First-principles data

According to ωB97M-V/SMD//B3LYP-D4, the aqueous cleavage of the Si-H bond of SiH2(SiH3)-H (a cluster model of silicon) by water (helped by NH3) (3 further explicit waters, etchant at 1 mol/L, associative path) (remark: this method missed its lab check) has a contribution of the gas-phase electronic energy to Δ‡G at T = 25 °C of 29.5 kJ mol⁻¹, a ΔΔG‡_solv (continuum model, 25 °C) of 19.6 kJ mol⁻¹, a ΔZPE‡ at 25 °C of -3.8 kJ mol⁻¹, a ΔH_therm contribution to ΔG‡(25 °C) of -0.8 kJ mol⁻¹ and a −TΔ‡S (25 °C) of 47.8 kJ mol⁻¹.
According to ωB97M-V/SMD//B3LYP-D4, the wet-etch step in which H2O2 cleaves the In-N bond of InCl2(H2O)-NHIn(OH)2(H2O), a cluster representing InN, in water without breaking its own O-O bond (3 further explicit waters, etchant at 1 mol/L, a path on which the metal first binds the new group) (remark: this method missed its lab check; the metal has fewer neighbors than in many solids, so may react far more easily than its film; the metal may hold too few waters; ωB97M-V's barriers on metals are below measured ones; forms with a further bridge, which can be much lower, were left out) has a contribution of the gas-phase electronic energy to Δ‡G at T = 25 °C of 47.1 kJ mol⁻¹, a ΔΔG‡_solv (continuum model, 25 °C) of 19.0 kJ mol⁻¹, a ΔZPE‡ at 25 °C of -5.3 kJ mol⁻¹, a ΔH_therm contribution to ΔG‡(25 °C) of -1.4 kJ mol⁻¹ and a −TΔ‡S (25 °C) of 1.9 kJ mol⁻¹.
According to ωB97M-V/SMD//B3LYP-D4, the aqueous oxidation of the Si-H bond of SiH(SiH3)2-H (a cluster model of silicon) by HO2⁻ (6 further explicit waters, etchant at 1 mol/L, multistep oxidation) (remark: this method missed its lab check) has a contribution of the gas-phase electronic energy to Δ‡G at T = 25 °C of -29.3 kJ mol⁻¹, a ΔΔG‡_solv (continuum model, 25 °C) of 67.3 kJ mol⁻¹, a ΔZPE‡ at 25 °C of 2.3 kJ mol⁻¹, a ΔH_therm contribution to ΔG‡(25 °C) of 3.5 kJ mol⁻¹ and a −TΔ‡S (25 °C) of 43.8 kJ mol⁻¹.
According to ωB97M-V/SMD//B3LYP-D4, the aqueous cleavage of the Si-H bond of SiH3-H by F⁻ with NH4⁺ (3 further explicit waters, etchant at 1 mol/L, its parts already together, associative path) (remark: this method missed its lab check) has a contribution of the gas-phase electronic energy to Δ‡G at T = 25 °C of -9.9 kJ mol⁻¹, a ΔΔG‡_solv (continuum model, 25 °C) of 62.7 kJ mol⁻¹, a ΔZPE‡ at 25 °C of -2.7 kJ mol⁻¹, a ΔH_therm contribution to ΔG‡(25 °C) of 1.0 kJ mol⁻¹ and a −TΔ‡S (25 °C) of 36.1 kJ mol⁻¹.
According to ωB97M-V/SMD//B3LYP-D4, the aqueous reaction Zn(OH)(H2O)2-OZn(OH)(H2O)2 + H2SO4 (Zn-O scission, cluster model of In, Ga, Zn or Sn oxide, e.g. IGZO, ITO) (3 further explicit waters, etchant at 1 mol/L, its parts already together, a path on which the metal first binds the new group) (remark: this method missed its lab check; the metal has fewer neighbors than in many solids, so may react far more easily than its film; the metal may hold too few waters; ωB97M-V's barriers on metals are below measured ones; forms with a further bridge, which can be much lower, were left out) has a contribution of the gas-phase electronic energy to Δ‡G at T = 25 °C of -22.5 kJ mol⁻¹, a ΔΔG‡_solv (continuum model, 25 °C) of 47.3 kJ mol⁻¹, a ΔZPE‡ at 25 °C of 1.2 kJ mol⁻¹, a ΔH_therm contribution to ΔG‡(25 °C) of -6.3 kJ mol⁻¹ and a −TΔ‡S (25 °C) of 13.1 kJ mol⁻¹.
At the ωB97M-V/SMD//B3LYP-D4 level, the aqueous cleavage of the B-O bond of B(OH)F-OSi(OH)3 (a cluster model of borosilicate glass) by H3PO4 with H3O⁺ (3 further explicit waters, etchant at 1 mol/L, its parts already together, associative path) (remark: this method missed its lab check) shows a contribution of the gas-phase electronic energy to Δ‡G at T = 25 °C of -40.5 kJ mol⁻¹, a ΔΔG‡_solv (continuum model, 25 °C) of 25.0 kJ mol⁻¹, a ΔZPE‡ at 25 °C of 10.5 kJ mol⁻¹, a ΔH_therm contribution to ΔG‡(25 °C) of -0.9 kJ mol⁻¹ and a −TΔ‡S (25 °C) of 58.9 kJ mol⁻¹.
According to ωB97M-V/SMD//B3LYP-D4, acidic Ti–O hydrolysis (cluster: Ti(OH)2F-OTi(OH)3, model for: TiO2, etchant: aq. H3O⁺) (3 further explicit waters, etchant at 1 mol/L, hydrolysis) (remark: this method missed its lab check; the metal has fewer neighbors than in many solids, so may react far more easily than its film; the metal may hold too few waters; ωB97M-V's barriers on metals are below measured ones; forms with a further bridge, which can be much lower, were left out) has a contribution of the gas-phase electronic energy to Δ‡G at T = 25 °C of 71.0 kJ mol⁻¹, a ΔΔG‡_solv (continuum model, 25 °C) of -25.8 kJ mol⁻¹, a ΔZPE‡ at 25 °C of 1.1 kJ mol⁻¹, a ΔH_therm contribution to ΔG‡(25 °C) of -2.4 kJ mol⁻¹ and a −TΔ‡S (25 °C) of 2.5 kJ mol⁻¹.
According to ωB97M-V/SMD//B3LYP-D4, the cleavage of the Ge–O bond by H3PO4 in water for the Ge(OGeH3)(OH)2-OGeH3 cluster model of GeO2 (3 further explicit waters, etchant at 1 mol/L, associative path) (remark: this method missed its lab check) has a contribution of the gas-phase electronic energy to Δ‡G at T = 25 °C of -162.5 kJ mol⁻¹, a ΔΔG‡_solv (continuum model, 25 °C) of 114.2 kJ mol⁻¹, a ΔZPE‡ at 25 °C of 13.6 kJ mol⁻¹, a ΔH_therm contribution to ΔG‡(25 °C) of -5.6 kJ mol⁻¹ and a −TΔ‡S (25 °C) of 70.4 kJ mol⁻¹.
At the ωB97M-V/SMD//B3LYP-D4 level, the cleavage of the Ga–P bond by H3PO4 in water for the Ga(OH)2(H2O)-PH2 cluster model of GaP (no further explicit waters, etchant at 1 mol/L, a path on which the metal first binds the new group) (remark: this method missed its lab check; the metal has fewer neighbors than in many solids, so may react far more easily than its film; the metal may hold too few waters; ωB97M-V's barriers on metals are below measured ones) shows a contribution of the gas-phase electronic energy to Δ‡G at T = 25 °C of -5.1 kJ mol⁻¹, a ΔΔG‡_solv (continuum model, 25 °C) of 84.9 kJ mol⁻¹, a ΔZPE‡ at 25 °C of -16.9 kJ mol⁻¹, a ΔH_therm contribution to ΔG‡(25 °C) of -1.4 kJ mol⁻¹ and a −TΔ‡S (25 °C) of 2.5 kJ mol⁻¹.
According to ωB97M-V/SMD//B3LYP-D4, the aqueous cleavage of the Si-H bond of SiH2(SiH3)-H (a cluster model of silicon) by HF2⁻ with NH4⁺ (3 further explicit waters, etchant at 1 mol/L, its parts already together, associative path) (remark: this method missed its lab check) has a contribution of the gas-phase electronic energy to Δ‡G at T = 25 °C of 19.8 kJ mol⁻¹, a ΔΔG‡_solv (continuum model, 25 °C) of 11.1 kJ mol⁻¹, a ΔZPE‡ at 25 °C of 0.5 kJ mol⁻¹, a ΔH_therm contribution to ΔG‡(25 °C) of 1.3 kJ mol⁻¹ and a −TΔ‡S (25 °C) of 43.3 kJ mol⁻¹.
According to ωB97M-V/SMD//B3LYP-D4, H3PO4-mediated hydrolytic cleavage of the silicon–hydrogen bond of Si(SiH3)2F-H (a molecular model of silicon) in water (3 further explicit waters, etchant at 1 mol/L, associative path) (remark: this method missed its lab check) has a contribution of the gas-phase electronic energy to Δ‡G at T = 25 °C of 30.4 kJ mol⁻¹, a ΔΔG‡_solv (continuum model, 25 °C) of 13.4 kJ mol⁻¹, a ΔZPE‡ at 25 °C of -11.5 kJ mol⁻¹, a ΔH_therm contribution to ΔG‡(25 °C) of -0.4 kJ mol⁻¹ and a −TΔ‡S (25 °C) of 54.8 kJ mol⁻¹.
According to ωB97M-V/SMD//B3LYP-D4, the aqueous cleavage of the Si-O bond of Si(CH=CH2)(CH3)2-OSiH3 (a cluster model of a silylated oxide or low-k film) by acid hydrolysis with H3O⁺ (3 further explicit waters, etchant at 1 mol/L, direct path with no adduct) (remark: this method missed its lab check; probably too high, as the hydronium must stay beside the bond) has a contribution of the gas-phase electronic energy to Δ‡G at T = 25 °C of 30.0 kJ mol⁻¹, a ΔΔG‡_solv (continuum model, 25 °C) of 10.6 kJ mol⁻¹, a ΔZPE‡ at 25 °C of 0.8 kJ mol⁻¹, a ΔH_therm contribution to ΔG‡(25 °C) of 2.8 kJ mol⁻¹ and a −TΔ‡S (25 °C) of 47.2 kJ mol⁻¹.
According to ωB97M-V/SMD//B3LYP-D4, attack by H2PO4⁻(aq) on the SiON model cluster Si(OSiH3)(NH2)2-NHSiH3 with rupture of the Si–N bond (3 further explicit waters, etchant at 1 mol/L, associative path) (remark: this method missed its lab check; ωB97M-V's Si-N barriers are far below those from measured etch rates) has a contribution of the gas-phase electronic energy to Δ‡G at T = 25 °C of -52.6 kJ mol⁻¹, a ΔΔG‡_solv (continuum model, 25 °C) of 18.2 kJ mol⁻¹, a ΔZPE‡ at 25 °C of 11.8 kJ mol⁻¹, a ΔH_therm contribution to ΔG‡(25 °C) of -0.8 kJ mol⁻¹ and a −TΔ‡S (25 °C) of 56.3 kJ mol⁻¹.
According to ωB97M-V/SMD//B3LYP-D4, the Si–Si bond-breaking reaction of NH2O⁻ with SiH3-SiH3, a cluster model for silicon, in water (3 further explicit waters, etchant at 1 mol/L, associative path) (remark: this method missed its lab check) has a contribution of the gas-phase electronic energy to Δ‡G at T = 25 °C of -50.0 kJ mol⁻¹, a ΔΔG‡_solv (continuum model, 25 °C) of 47.7 kJ mol⁻¹, a ΔZPE‡ at 25 °C of -2.7 kJ mol⁻¹, a ΔH_therm contribution to ΔG‡(25 °C) of 2.1 kJ mol⁻¹ and a −TΔ‡S (25 °C) of 41.6 kJ mol⁻¹.
According to ωB97M-V/SMD//B3LYP-D4, the aqueous YCl2(H2O)-OY(OH)2(H2O) + F⁻ reaction (Y–O cleavage, Y2O3 cluster model) (3 further explicit waters, etchant at 1 mol/L, a path on which the metal first binds the new group) (remark: this method missed its lab check; the metal has fewer neighbors than in many solids, so may react far more easily than its film; the metal may hold too few waters; ωB97M-V's barriers on metals are below measured ones; forms with a further bridge, which can be much lower, were left out) has a contribution of the gas-phase electronic energy to Δ‡G at T = 25 °C of 8.5 kJ mol⁻¹, a ΔΔG‡_solv (continuum model, 25 °C) of 42.9 kJ mol⁻¹, a ΔZPE‡ at 25 °C of -0.8 kJ mol⁻¹, a ΔH_therm contribution to ΔG‡(25 °C) of -4.7 kJ mol⁻¹ and a −TΔ‡S (25 °C) of 8.1 kJ mol⁻¹.
At the ωB97M-V/SMD//B3LYP-D4 level, oxidation of Si(SiH3)F2-H at its Si-H bond by H2O2 with F⁻ ions in aqueous solution (cluster model of Si) (3 further explicit waters, etchant at 1 mol/L, its parts already together, multistep oxidation) (remark: this method missed its lab check) shows a contribution of the gas-phase electronic energy to Δ‡G at T = 25 °C of 111.1 kJ mol⁻¹, a ΔΔG‡_solv (continuum model, 25 °C) of -12.7 kJ mol⁻¹, a ΔZPE‡ at 25 °C of -16.3 kJ mol⁻¹, a ΔH_therm contribution to ΔG‡(25 °C) of -2.1 kJ mol⁻¹ and a −TΔ‡S (25 °C) of 4.2 kJ mol⁻¹.
At the ωB97M-V/SMD//B3LYP-D4 level, the aqueous reaction In(OH)2(H2O)-OSi(OH)3 + F⁻ (In–O cleavage, In silicate cluster model) (3 further explicit waters, etchant at 1 mol/L, a path on which the metal first binds the new group) (remark: this method missed its lab check; the metal has fewer neighbors than in many solids, so may react far more easily than its film; the metal may hold too few waters; ωB97M-V's barriers on metals are below measured ones; forms with a further bridge, which can be much lower, were left out) shows a contribution of the gas-phase electronic energy to Δ‡G at T = 25 °C of 82.7 kJ mol⁻¹, a ΔΔG‡_solv (continuum model, 25 °C) of -31.7 kJ mol⁻¹ and a ΔZPE‡ at 25 °C of -23.7 kJ mol⁻¹.
According to ωB97M-V/SMD//B3LYP-D4, the aqueous oxidation of the Si-H bond of Si(SiH3)F2-H (a cluster model of silicon) by H2O2 with HF (3 further explicit waters, etchant at 1 mol/L, its parts already together, multistep oxidation) (remark: this method missed its lab check) has a contribution of the gas-phase electronic energy to Δ‡G at T = 25 °C of 38.7 kJ mol⁻¹, a ΔΔG‡_solv (continuum model, 25 °C) of 1.1 kJ mol⁻¹, a ΔZPE‡ at 25 °C of -4.2 kJ mol⁻¹, a ΔH_therm contribution to ΔG‡(25 °C) of 1.2 kJ mol⁻¹ and a −TΔ‡S (25 °C) of 48.0 kJ mol⁻¹.
According to ωB97M-V/SMD//B3LYP-D4, the aqueous oxidation of the Si-H bond of Si(GeH3)3-H (a SiGe cluster model) by peracetic acid with HF (3 further explicit waters, etchant at 1 mol/L, its parts already together, one-step oxidation) (remark: this method missed its lab check) has a contribution of the gas-phase electronic energy to Δ‡G at T = 25 °C of 92.8 kJ mol⁻¹, a ΔΔG‡_solv (continuum model, 25 °C) of -2.3 kJ mol⁻¹, a ΔZPE‡ at 25 °C of -7.1 kJ mol⁻¹, a ΔH_therm contribution to ΔG‡(25 °C) of 0.8 kJ mol⁻¹ and a −TΔ‡S (25 °C) of 55.3 kJ mol⁻¹.
According to ωB97M-V/SMD//B3LYP-D4, the B-O bond-breaking reaction in wet etching of borosilicate glass (modeled as a B(OH)F-OSi(OH)3 cluster) by aqueous H2PO4⁻ (3 further explicit waters, etchant at 1 mol/L, associative path) (remark: this method missed its lab check) has a contribution of the gas-phase electronic energy to Δ‡G at T = 25 °C of 45.5 kJ mol⁻¹, a ΔΔG‡_solv (continuum model, 25 °C) of -2.8 kJ mol⁻¹, a ΔZPE‡ at 25 °C of -1.5 kJ mol⁻¹, a ΔH_therm contribution to ΔG‡(25 °C) of -0.1 kJ mol⁻¹ and a −TΔ‡S (25 °C) of -0.5 kJ mol⁻¹.
According to ωB97M-V/SMD//B3LYP-D4, the cleavage of the Y–O bond by HCl in water for the YCl2(H2O)-OY(OH)2(H2O) cluster model of Y2O3 (3 further explicit waters, etchant at 1 mol/L, its parts already together, a path on which the metal first binds the new group) (remark: this method missed its lab check; the metal has fewer neighbors than in many solids, so may react far more easily than its film; the metal may hold too few waters; ωB97M-V's barriers on metals are below measured ones; forms with a further bridge, which can be much lower, were left out) has a contribution of the gas-phase electronic energy to Δ‡G at T = 25 °C of -51.0 kJ mol⁻¹, a ΔΔG‡_solv (continuum model, 25 °C) of 116.4 kJ mol⁻¹, a ΔZPE‡ at 25 °C of -9.0 kJ mol⁻¹, a ΔH_therm contribution to ΔG‡(25 °C) of 2.5 kJ mol⁻¹ and a −TΔ‡S (25 °C) of -6.9 kJ mol⁻¹.
According to ωB97M-V/SMD//B3LYP-D4, the aqueous cleavage of the Si-Si bond of SiF2-Si on an edge of a ten-atom cage cut from silicon and capped with H, as on a (100) face (a cluster model of silicon) by F⁻ with NH4⁺ (3 further explicit waters, etchant at 1 mol/L, its parts already together, associative path) (remark: this method missed its lab check) has a contribution of the gas-phase electronic energy to Δ‡G at T = 25 °C of 56.0 kJ mol⁻¹, a ΔΔG‡_solv (continuum model, 25 °C) of -2.9 kJ mol⁻¹, a ΔZPE‡ at 25 °C of -1.4 kJ mol⁻¹, a ΔH_therm contribution to ΔG‡(25 °C) of 0.2 kJ mol⁻¹ and a −TΔ‡S (25 °C) of -3.3 kJ mol⁻¹.
According to ωB97M-V/SMD//B3LYP-D4, the aqueous cleavage of the Si-O bond of SiF-O at a corner of the prism Si6O9, on the edge between its two triangles, whose other corners bear H (a cluster model of SiO2) by HF with H3O⁺ (3 further explicit waters, etchant at 1 mol/L, its parts already together, associative path) (remark: this method missed its lab check) has a contribution of the gas-phase electronic energy to Δ‡G at T = 25 °C of -37.2 kJ mol⁻¹, a ΔΔG‡_solv (continuum model, 25 °C) of 30.5 kJ mol⁻¹, a ΔZPE‡ at 25 °C of 13.5 kJ mol⁻¹, a ΔH_therm contribution to ΔG‡(25 °C) of 1.3 kJ mol⁻¹ and a −TΔ‡S (25 °C) of 55.1 kJ mol⁻¹.
According to ωB97M-V/SMD//B3LYP-D4, the aqueous cleavage of the Si-Cl bond of Si(SiH3)3-Cl (a cluster model of silicon after a halogen's etch) by F⁻ (2 further explicit waters, etchant at 1 mol/L, associative path) (remark: this method missed its lab check; rough, as its top isn't a saddle) has a contribution of the gas-phase electronic energy to Δ‡G at T = 25 °C of -99.5 kJ mol⁻¹, a ΔΔG‡_solv (continuum model, 25 °C) of 67.5 kJ mol⁻¹, a ΔZPE‡ at 25 °C of 7.9 kJ mol⁻¹, a ΔH_therm contribution to ΔG‡(25 °C) of 1.5 kJ mol⁻¹ and a −TΔ‡S (25 °C) of 47.8 kJ mol⁻¹.
According to ωB97M-V/SMD//B3LYP-D4, Si–H oxidation in Si(GeH3)F2–H (SiGe model cluster) by HO2⁻(aq) (3 further explicit waters, etchant at 1 mol/L, multistep oxidation) (remark: this method missed its lab check; probably too high, as this functional overestimates saddles with a long O-O bond) has a contribution of the gas-phase electronic energy to Δ‡G at T = 25 °C of 73.6 kJ mol⁻¹, a ΔΔG‡_solv (continuum model, 25 °C) of 13.8 kJ mol⁻¹, a ΔZPE‡ at 25 °C of -10.8 kJ mol⁻¹, a ΔH_therm contribution to ΔG‡(25 °C) of 0.1 kJ mol⁻¹ and a −TΔ‡S (25 °C) of 2.5 kJ mol⁻¹.
According to ωB97M-V/SMD//B3LYP-D4, the aqueous hydrolysis of the Si-N bond of Si(OSiH3)3-NHSiH3 (SiON cluster model) assisted by NH3 (3 further explicit waters, etchant at 1 mol/L, associative path) (remark: this method missed its lab check; ωB97M-V's Si-N barriers are far below those from measured etch rates) has a contribution of the gas-phase electronic energy to Δ‡G at T = 25 °C of -29.3 kJ mol⁻¹, a ΔΔG‡_solv (continuum model, 25 °C) of 13.4 kJ mol⁻¹, a ΔZPE‡ at 25 °C of 10.1 kJ mol⁻¹, a ΔH_therm contribution to ΔG‡(25 °C) of -6.9 kJ mol⁻¹ and a −TΔ‡S (25 °C) of 73.8 kJ mol⁻¹.
According to ωB97M-V/SMD//B3LYP-D4, the aqueous GeH2(OH)-SnH3 + F⁻ reaction (Ge–Sn cleavage, GeSn cluster model) (3 further explicit waters, etchant at 1 mol/L, direct path with no adduct) (remark: this method missed its lab check) has a contribution of the gas-phase electronic energy to Δ‡G at T = 25 °C of -40.8 kJ mol⁻¹, a ΔΔG‡_solv (continuum model, 25 °C) of 106.5 kJ mol⁻¹ and a ΔZPE‡ at 25 °C of -1.9 kJ mol⁻¹.
According to ωB97M-V/SMD//B3LYP-D4, Si–N bond scission by aqueous HF/H3PO4 in the SiN_x model cluster Si(NH2)(OH)2-NHSiH3 (3 further explicit waters, etchant at 1 mol/L, its parts already together, associative path) (remark: this method missed its lab check; probably overstates the barrier, as another protonated group would leave first; ωB97M-V's Si-N barriers are far below those from measured etch rates) has a contribution of the gas-phase electronic energy to Δ‡G at T = 25 °C of 95.7 kJ mol⁻¹, a ΔΔG‡_solv (continuum model, 25 °C) of -27.2 kJ mol⁻¹, a ΔZPE‡ at 25 °C of -6.8 kJ mol⁻¹, a ΔH_therm contribution to ΔG‡(25 °C) of 2.5 kJ mol⁻¹ and a −TΔ‡S (25 °C) of -8.5 kJ mol⁻¹.
According to ωB97M-V/SMD//B3LYP-D4, the aqueous cleavage of the Sn-O bond of Sn(CH3)(OH)2-OSn(OH)2CH3 (a cluster model of a tin-oxo resist) by HF2⁻ (3 further explicit waters, etchant at 1 mol/L, a path on which the metal first binds the new group) (remark: this method missed its lab check; the metal has fewer neighbors than in many solids, so may react far more easily than its film; the metal may hold too few waters; ωB97M-V's barriers on metals are below measured ones; forms with a further bridge, which can be much lower, were left out) has a contribution of the gas-phase electronic energy to Δ‡G at T = 25 °C of -29.1 kJ mol⁻¹, a ΔΔG‡_solv (continuum model, 25 °C) of 54.8 kJ mol⁻¹, a ΔZPE‡ at 25 °C of 1.9 kJ mol⁻¹, a ΔH_therm contribution to ΔG‡(25 °C) of 0.3 kJ mol⁻¹ and a −TΔ‡S (25 °C) of -1.1 kJ mol⁻¹.
At the ωB97M-V/SMD//B3LYP-D4 level, the Si-O bond-breaking step in the wet etch of Si(CH3)(OH)2-OSi(OH)3 (low-k organosilicate glass cluster model) by aqueous HF with HCl (3 further explicit waters, etchant at 1 mol/L, its parts already together, associative path) (remark: this method missed its lab check) shows a contribution of the gas-phase electronic energy to Δ‡G at T = 25 °C of -77.3 kJ mol⁻¹, a ΔΔG‡_solv (continuum model, 25 °C) of 45.2 kJ mol⁻¹, a ΔZPE‡ at 25 °C of 14.7 kJ mol⁻¹, a ΔH_therm contribution to ΔG‡(25 °C) of -2.3 kJ mol⁻¹ and a −TΔ‡S (25 °C) of 61.9 kJ mol⁻¹.
At the ωB97M-V/SMD//B3LYP-D4 level, the aqueous cleavage of the B-O bond of B(OH)2-OSi(OH)3 (a cluster model of borosilicate glass) by H3PO4 (no further explicit waters, etchant at 1 mol/L, associative path) (remark: this method missed its lab check) shows a contribution of the gas-phase electronic energy to Δ‡G at T = 25 °C of -19.5 kJ mol⁻¹, a ΔΔG‡_solv (continuum model, 25 °C) of 30.9 kJ mol⁻¹, a ΔZPE‡ at 25 °C of -8.3 kJ mol⁻¹, a ΔH_therm contribution to ΔG‡(25 °C) of 0.8 kJ mol⁻¹ and a −TΔ‡S (25 °C) of 48.3 kJ mol⁻¹.
At the ωB97M-V/SMD//B3LYP-D4 level, the aqueous reaction of H3PO4 with Si(NH2)2(OH)–NHSiH3 (a molecular model of silicon nitride) to cleave the Si–N linkage (2 further explicit waters, etchant at 1 mol/L, associative path) (remark: this method missed its lab check; probably overstates the barrier, as another protonated group would leave first; another path, with a much lower barrier, may be taken instead; ωB97M-V's Si-N barriers are far below those from measured etch rates) shows a contribution of the gas-phase electronic energy to Δ‡G at T = 25 °C of 28.6 kJ mol⁻¹, a ΔΔG‡_solv (continuum model, 25 °C) of 27.2 kJ mol⁻¹, a ΔZPE‡ at 25 °C of -14.1 kJ mol⁻¹, a ΔH_therm contribution to ΔG‡(25 °C) of -3.7 kJ mol⁻¹ and a −TΔ‡S (25 °C) of 8.1 kJ mol⁻¹.